1. Mn3CoIr2Si6 [C2/m]: LDA (remark: doubtful: it includes the strain energy of another functional's geometry) energy of mixing from MnCoSi2 and MnIrSi2 in the P4/mmm structure 11.57 meV/atom